Simulation summary

harmonic transition-state theory on r²SCAN+rVV10//rev-vdW-DF2 gives CH₃CHCHCH₂* → CH₂CHCHCH₂* + H* on Rh(100) (remark: the same calculation in rev-vdW-DF2 missed its lab check on barriers) a lg(k_fwd/s⁻¹) at 200 °C of 10.7, a lg(k_fwd/s⁻¹) at 300 °C of 10.9, a lg(k_fwd/s⁻¹) at 400 °C of 11.1 and a log10 of the reverse rate constant in s⁻¹ at 300 °C, per site at unit coverages of 5.9.
harmonic transition-state theory on rev-vdW-DF2 predicts that NH₃* dissociation to NH₂* + H* on NH/Ru(101̄5) with 8.9 NH species/nm² (cell cross-section 1.35 nm^2) (remark: this method missed its lab check on clean surfaces' barriers) has a lg(k_fwd/s⁻¹) at 200 °C of 2.5, a lg(k_fwd/s⁻¹) at 300 °C of 4.5, a lg(k_fwd/s⁻¹) at 400 °C of 5.9, a log10 of the reverse rate constant in s⁻¹ at 300 °C, per site at unit coverages of 0.4 and a log10 γ (reaction probability per gas-phase collision with the surface, no blocking by the layer, 300 °C) of -5.0.